DFT results

r²SCAN + one-dimensional multiphonon theory with HSE06 coupling predicts that silicon incorporated on the nitrogen sublattice in wurtzite GaN (No. 186) (M_tot = 1 μ_B at q = +4, M_tot = 0 μ_B at q = +3, metastable state at q = +4) (remark: it has rearranged away from the named sites; one charge is never the lowest (negative U); the same atoms are lower as another defect; an unsure charge correction; from an extrapolated curve; other routes probably dominate; such values missed their lab check badly, and real capture can be far faster) has a direct multiphonon capture cross-section at 300 K (electron capture at charge +4) of 3.7e-23 cm².
r²SCAN+rVV10//rev-vdW-DF2 gives CH3NH2* dissociation to CH3* + NH2* on TaSi2(10-12)-Si (remark: the same calculation in rev-vdW-DF2 missed its lab check) an activation barrier from the adsorbed reactant of 1.62 eV and an energy of the transition state relative to the gas-phase reactant of 0.49 eV.
HSE06 on r²SCAN+rVV10 geometries gives a free-standing (101) film of 6 cation layers cut from polar orthorhombic (Pca21) ZrO2 (polar axis c, 1×2 cell, with 1 × (O²⁻ added on the positive face and O²⁻ taken off on the negative face) per 74 Å² cell) (remark: not checked against measurements; the k-mesh can miss a band edge) an ionisation energy (polarization's positive face) of 7.17 eV, an ionisation energy (polarization's negative face) of 6.85 eV, an electron affinity (polarization's positive face) of 2.33 eV, an electron affinity (polarization's negative face) of 2.01 eV and a theoretical band gap (counting any surface states) of 4.84 eV.
PBEsol predicts that the Σ29 (520)[001] symmetric tilt grain boundary in diamond-cubic Si (remark: from thin grains and few k-points, so it can be tenths of an eV off) has a highest occupied level relative to the bulk valence band maximum of -0.17 eV and a lowest empty level relative to the bulk conduction band minimum of 0.09 eV.
HSE06 ΔSCF on r²SCAN+rVV10 geometries predicts that a C atom (bonded to N and 2 C; C-N 1.37 Å, C-C 1.39 to 1.40 Å) of intact adsorbed benzotriazole on dried non-crystalline SiO2 with strained, surface-exposed Si and free OH at an areal density of 1.4 nm⁻² (adsorbed at an areal density of 0.69/nm²) (remark: its lab check passed, but had no case like this; one small patch, and a learned potential made the glass; the surface is metastable, as it has a lower form) has a core-level C 1s binding energy (from the vacuum level of the adsorbate-free surface, calibrated to one measured line) of 293.24 eV.
rev-vdW-DF2 predicts that an adsorbed platinum cluster of 5 atoms on single-layer MoS2 (most stable structure located, not reacted with the substrate) (remark: the same calculation in r2SCAN+rVV10 missed its lab check; the program warned about an electronic state) has a binding energy per atom against free atoms (positive if bound) of 4.00 eV.
r²SCAN+rVV10 on rescaled r²SCAN geometries predicts that the hydrogen interstitial in W (No. 223) (lowest-energy site, H referenced to gas-phase H2) has a solution energy (without zero-point energy) of 0.50 eV and a solution energy (with zero-point energy from r2SCAN) of 0.60 eV.
LAK on r²SCAN geometries predicts that an In atom (neighbours O at 2.10, 2.12, 2.14 and 2.14 Å; nearest metal In at 3.13 Å; 2.18 Å from the defect) with the most spin in its sphere at an O vacancy (charge +1; the missing O was bonded to 2 In, 1 Ga and 1 Zn; nearest metals Ga at 1.9 Å, Zn at 2.0 Å, In at 2.2 Å, In at 2.3 Å and Ga at 3.7 Å) in InGaZnO4 quenched into the amorphous state at 270 K ps⁻¹ (remark: a learned potential made the glass; it may ionize in a larger cell; this form is never the stable one in HSE06) has a net s spin on the atom (in its PAW sphere) of 0.048 electrons, a net p spin on the atom (in its PAW sphere) of 0.020 electrons and a net d spin on the atom (in its PAW sphere) of 0.004 electrons.